First-principles data

Compound, Symmetry, Functional, Result
SnSbO4, Cmmm, DFT-r2SCAN, splitting of the top two valence bands 2.98 eV
K2PuHfTe4, "P2/m, no. 10", r2SCAN+rVV10, plasma energy 1.51 eV; RMS Fermi velocity 2.45 ×10⁵ m/s; figure of merit ρ0λ 59.7 ×10⁻¹⁶ Ω m²; lowest plasma frequency ωp 0.35 eV; maximum Drude plasma frequency 1.97 eV; resistivity × MFP along the best axis 36.9 ×10⁻¹⁶ Ω m²
Ba4Mn3O7(BO3), "Amm2, no. 38", r2SCAN+U, electric field gradient Vzz at B 2.54 ×10²¹ V/m²; quadrupole asymmetry parameter for boron 0.25; B quadrupolar coupling constant CQ (absolute value) 2.50 MHz; frequency of the uppermost B NQR line 1.26 MHz
CaSc3Pd4, "P4/mmm, no. 123", DFT-r2SCAN, CIELAB lightness L* 74; a* 8; color parameter b* 13; chroma (C*ab) 16